DFT results

| Formula | Space group | System | Method | Remark | Result |
|---|---|---|---|---|---|
| gaseous BaF2⁻ | - | doublet, anion of: barium difluoride | ωB97X-D3(BJ) | - | barium–fluorine distance (centre to ligand) 2.283 Å; θ(F–Ba–F) 113 degrees |
| reaction RhF* + H* → Rh* + HF* on Si-terminated MnP-type RhSi(011) (axes b < a < c) | - | - | harmonic transition-state theory on r²SCAN+rVV10//rev-vdW-DF2 | the same calculation in rev-vdW-DF2 missed its lab check on barriers; the saddle is only one stage's, and another may be higher; the barrier may be far too high, as the path may not begin at the reactant's lowest pose; the path may not begin at the reactant's pose; DFT didn't follow the whole path | log10 of the backward rate constant in site⁻¹ s⁻¹ at 300 °C and unit coverages 11.0 |
| the reaction CH2CCHC* + O* → CHCCHC* + OH* on Ir(111) | - | - | RPBE//rev-vdW-DF2 | not checked against measurements | ΔrE for separately adsorbed species 0.45 eV |
| fluorinated bixbyite In2O3(111), with 10.1 F per nm² | - | band of the In-F stretch of F bonded to In (one mode per cell), 1.8 nm² surface cell | DFT-PBEsol | one of several forms of this termination | average length of the bonds undergoing the stretching vibration 1.966 Å |
| gas-phase reaction IrCp(CO)2 → IrCp(CO) + CO | - | - | PBE0-D3(BJ) | not checked against measurements; a ground state's spin is unsure | reaction enthalpy at 298 K 298.5 kJ/mol; ΔrS at 298 K, 1 bar 167 J/(mol K) |
| aqueous [Sb(C2O4)(OH)(H2O)] | - | seesaw, singlet, ligand bound by 2 carboxyl O; ligand, in any protonation state: oxalate | B3LYP-D4/C-PCM with 12 explicit outer waters | - | avg. d(Sb–O_carboxyl) 2.175 Å; average Sb–O(hydroxide) bond length 1.993 Å; mean antimony–oxygen distance for inner-sphere water ligands 2.254 Å; nHB donated to outer-shell waters 3; number of hydrogen bonds accepted from outer-sphere water molecules 5 |
| amorphous In-Ga-Zn oxide (In:Ga:Zn = 5:1:6) | - | O atom (bonded to 1 In and 3 Zn; 3.76 Å from the defect) at interstitial H (charge -1; as a hydroxyl; nearest metals Zn at 2.3 Å, In at 2.6 Å, In at 2.8 Å, Zn at 2.9 Å and In at 2.9 Å) | DFT-r2SCAN | such values missed their lab check; a learned potential made the glass; it may ionize in a larger cell; metals trap two of the electrons, and in HSE06 such forms are almost never as stable as charge +1 | C_Q(¹⁷O) 1.67 MHz; ηQ 0.66 |
| dissociation of adsorbed Al(CH3)2ClI into adsorbed Al(CH3)2I and Cl on the Al/Sc-terminated Al3Sc(111) surface | - | - | r²SCAN+rVV10//rev-vdW-DF2 | this method puts whole depositions too far uphill | ΔrE for separately adsorbed species -0.23 eV |
| bare (100) surface of TiN | - | ordered monolayer of the carboxylic acid C5H10O2 (R-COOH → RCOO* + ½ H2, R = butyl), coverage 3.2 molecules nm⁻², 2 per surface cell | optB88-vdW on rev-vdW-DF2 geometries | not checked against measurements; noisy by about 0.05 eV | bare-substrate work function 3.19 eV |
| gaseous Hf(MeCp)2(OMe) | - | name: methoxobis(methylcyclopentadienyl)hafnium | binary-encounter-Bethe (BEB) theory on Hartree-Fock orbitals with an ωB97M-V threshold | not checked against measurements; Hartree-Fock's electronic state may differ from DFT's | total EI cross section (8 eV) 0.860 Å²; total EI cross section (10 eV) 2.19 Å²; total EI cross section (12 eV) 4.12 Å²; total EI cross section (15 eV) 7.29 Å²; total EI cross section (20 eV) 14.5 Å²; total EI cross section (30 eV) 25.2 Å² |
| clean NiSi(010) (Pnma setting, b the shortest axis) | - | surface Si atom (bonded to 4 Ni and Si, and to N of the adsorbate; 0.1 Å above the adsorbate-free surface's top heavy atom) beside intact adsorbed SiH(NMe2)3, at a coverage of 0.89/nm² | r²SCAN+rVV10 | the thin slab distorts; the surface is metastable, as it has a lower form; at best metastable, as a reacted form is lower | length of the shortest silicon–nickel bond 2.28 Å; maximum bond distance r_max(Si–Ni) 2.43 Å; internuclear distance of the silicon-silicon bond 2.50 Å; distance from surface Si to the bonded N atom of the adsorbate 1.92 Å |
| β-gallia | C2/m | arsenic atom occupying a gallium lattice site, charge-neutral, on the Ga(oct) sublattice | DFT-r2SCAN | - | interatomic separation r(As-O) for the 2 O atoms closest to As 1.92 Å; force constant k of the As–O stretch (2 nearest O atoms) 5.9 eV/Å²; 3rd shortest As–O interatomic distance 1.99 Å; As–O stretching force constant for the 3rd nearest O atom 2.4 eV/Å²; As–O distance (4th nearest O atom) 2.24 Å; spring constant along the line from arsenic to the 4th closest oxygen atom -0.2 eV/Å² |
| S-doped Σ11 (113)[1-10] symmetric tilt grain boundary in bcc Mo | - | 1 solute atom per 0.99 nm² | RPBE | only its sign in r2SCAN was checked against measurements | Rice-Wang change in work of separation per solute atom, solute at its most stable site on either fracture surface (negative if embrittling) -2.02 eV |
| polar orthorhombic (Pca21) Hf0.5Zr0.5O2 with Al on 12.5% of the cation sites, Ti on 6.25% of the cation sites and compensating vacancies on 3.12% of the O sites | - | stress-free, one quasi-random Hf13Zr13Al4Ti2O62 cell, single domain, axis 1 the long one and 3 along the polarization as counted from fluorite | r²SCAN+rVV10 | not checked against measurements; a more distorted form of the stress-free polar phase is lower | elastic stiffness constant C11 246 GPa; elastic stiffness constant C22 343 GPa; elastic stiffness constant C33 314 GPa; elastic stiffness constant C23 113 GPa; elastic stiffness constant C13 47 GPa; elastic stiffness constant C12 109 GPa |
| a bilayer of α-In2Se3-type In2S3 (fourfold side up) on α-In2Se3-type In2S3 (fourfold side down) midway between AbBcA BaCcB and AbBcA CbAaC stacking | - | sites lettered from the bottom, anions in capitals | optB86b-vdW | not checked against measurements; a layer's own planes slip at some shifts, so it may keep its form only by symmetry; sensitive to the choice of valence shells | total energy minus that of the AbBcA BaCcB-stacked structure 22.44 meV per unit cell; interlayer distance between facing atomic planes 3.042 Å |
| hydroxylated wz-ZnO(0001) with 5.6 OH per nm² in bridging positions | - | band of the bend of OH bonded to three Zn (the higher in wavenumber of 2 such; one mode per cell) at the reacting site after the step O-H* + MoO2Cl2 → O-MoO2Cl* + HCl, 1.1 nm² surface cell | DFT-PBEsol | such values missed their lab check in r2SCAN+rVV10; the slab has an unscreened polarization field; the product may have lower forms | harmonic normal-mode frequency 704 cm⁻¹ |
| hafnium zirconate | Pc | gallium atom occupying a hafnium lattice site, net magnetization 2 μB (q = +1), 1 μB (q = 0), metastable geometry for q = 0 | HISS | the same atoms are lower as another defect; such values missed their lab check | relaxation energy in charge state +1, from the equilibrium geometry of charge state 0 1.39 eV; Huang–Rhys factor in charge state +1, starting from the geometry of charge state 0 44; 1D effective phonon energy ħΩ, charge +1, +1/0 CCD 28 meV; relaxation energy in charge state 0, from the equilibrium geometry of charge state +1 1.40 eV; Huang–Rhys factor in charge state 0, starting from the geometry of charge state +1 44; 1D effective phonon energy ħΩ, charge 0, +1/0 CCD 28 meV |
| amorphous InGaZnO4 cooled from the melt at 270 K/ps | - | H atom (of a hydroxyl; nearest O at 0.983 and 1.98 Å; its O has In at 2.19 Å (which has 6 O), In at 2.19 Å (6 O), In at 2.42 Å (3 O)) at interstitial H (charge -1; as a hydroxyl; nearest metals In at 2.6 Å, In at 2.7 Å, Ga at 2.8 Å, In at 2.8 Å and In at 3.0 Å) | DFT-r2SCAN | such values missed their lab check, which had only other elements; a learned potential made the glass; metals trap two of the electrons, and in HSE06 such forms are almost never as stable as charge +1; includes a lasting rearrangement of the glass | NQCC C_Q for ²H 0.244 MHz; ηQ 0.04 |
| α-aluminium oxide | R-3c | magnesium atom occupying an aluminum lattice site, most stable geometry for each charge state | DFT-HSE06 | the supercell may bias an open shell's anisotropy; not checked against measurements | dE_f/dε for biaxial strain in the (001) plane, tension positive, q = 0 -158 meV/%; dE_f/dε for uniaxial stress ∥ [100] (ε > 0 in tension, q = 0, min. over orientations) -61 meV/%; dE_f/dε for uniaxial stress ∥ [100] (ε > 0 in tension, q = 0, max. over orientations) -53 meV/% |
| gas-phase dissociative ionization e⁻ + VCl3(NHMe) → VCl2(NHMe)⁺ + Cl + 2 e⁻ | - | - | ωB97M-V//ωB97X-D3(BJ) | not checked against measurements; the double hybrid and the other functionals disagree | thermochemical onset at 0 K 11.59 eV |
| Ru(0001) with one hcp-bound O atom per four top-layer Ru atoms (2×2 periodicity) | - | surface Ru atom (bonded to 9 Ru, and to Cl of the adsorbate; 1.2 Å below the adsorbate-free surface's top heavy atom) beside reacted Cl2 (split into 2 × Cl (on Ru)), at a coverage of 0.99/nm² | RPBE ΔSCF on r²SCAN+rVV10 geometries | other products may be lower | binding energy of the Ru 3d5/2 photoemission line (zero at the Fermi level, calibrated using one measured line) 279.58 eV; XPS chemical shift of Ru 3d5/2 from the substrate component -0.41 eV |
| bond cleavage in Mo(NH2)F6* yielding Mo(NH2)F5* and F* on the Mo/N-terminated (001) facet of β-phase Mo2N | - | - | rev-vdW-DF2 | this method puts whole depositions too far uphill | ΔrE for separately adsorbed species -0.99 eV |
| a single Ru adatom on Rh(100) | - | - | DFT-PBEsol | the same calculation in r2SCAN+rVV10 missed its lab check on barriers; functionals disagree on its spin | surface migration energy by the hopping mechanism, easiest direction 1.097 eV; activation barrier for atomic exchange between the adatom and the surface layer 1.091 eV |
| Al(C2H5)2* → Al(C2H5)* + C2H5* on Al-terminated θ-CuAl2(001) | - | - | r²SCAN+rVV10//rev-vdW-DF2 | the same calculation in rev-vdW-DF2 missed its lab check | activation barrier relative to the adsorbed reactant 0.15 eV |
| amorphous In-Zn-O with In:Zn = 2:1 | - | H atom (of a hydroxyl; nearest O at 0.980 and 1.85 Å; its O has Zn at 2.06 Å (which has 4 O), In at 2.23 Å (6 O), In at 2.31 Å (6 O)) at interstitial H (charge +1; as a hydroxyl; nearest metals In at 2.6 Å, Zn at 2.6 Å, In at 2.7 Å, In at 3.1 Å and In at 3.2 Å) | HSE06 on r²SCAN geometries | such values missed their lab check, which had only other elements; a learned potential made the glass; includes a lasting rearrangement of the glass | NQCC C_Q for ²H 0.250 MHz; ηQ 0.01 |
| the Σ99 (557)[1-10] symmetric tilt grain boundary in fcc Al | - | - | RPBE | the same calculation in r2SCAN missed its lab check | grain-boundary energy, γGB 0.397 J m⁻² |
| Ge on Ta's site in amorphous Ta36Si14N50 | - | mean over sites | RPBE on r²SCAN geometries | not checked against measurements; a learned potential made the glass; only 1 site gave a value; sites were chosen for an easy hop of the host's atom | attractive interaction energy with a neighbouring Ta vacancy (negative if repulsive) -0.01 eV; hopping barrier to a neighbouring vacant Ta site 0.81 eV; vacancy-assisted diffusion activation energy measured from the Ta self-diffusion value (difference of migration barriers, less the binding to the vacancy) -0.20 eV |
| F atom transfer from adsorbed Al(CH3)F2 to the Al-terminated RuAl(100) surface, leaving Al(CH3)F* | - | - | RPBE//rev-vdW-DF2 | - | activation barrier relative to the adsorbed reactant 0.97 eV; transition-state energy referenced to the vapour-phase reactant -0.78 eV |
| MgO | Fm-3m | B on Mg's site next to F on O's site, charge +1, Cs symmetry | PBEsol at r²SCAN's lattice | - | average B–O bond length over 3 bonds to the defect B 1.526 Å; smallest bond length r(F–Mg) at the defect centre 2.005 Å |
| cubic diamond (carbon) | - | antimony substitutional, zero net charge, N↑ − N↓ = 1 | DFT-r2SCAN | rough, as its electronic state depends on the k-points | Sb displacement from the ideal lattice site 0.07 Å |
| SiOCH, modeled as methylated amorphous SiO2 with 2.8 Si-CH3 and 1.4 OH per nm² | - | MoO2Cl2 adsorbed on a full inhibitor layer of acetic acid (bound by AcOH + OH* → C2H3O2* + H2O; 0.7 per nm²), surface cell area 1.45 nm² | transition-state theory on r²SCAN+rVV10 | not checked against measurements; one patch of a glass that a learned potential made; the slab may have a lower form; with estimated vibrations | 250 °C rate constant for desorption as the intact molecule, as log10(k/s⁻¹) 12.3 |
| gas-phase reaction CuF → Cu + F | - | - | ωB97M(2)//PBE0-D3(BJ) | - | reaction enthalpy at 298 K 409.7 kJ/mol |